Simulation summary

Formula & Method & Distance from Zn to Se (the 4 nearest Se) [Å] & Stretching force constant between Zn and Se (the 4 nearest Se) [eV/Å²] \\
\hline
zincblende ZnSe & DFT (r2SCAN) & 2.45 & 3.9 \\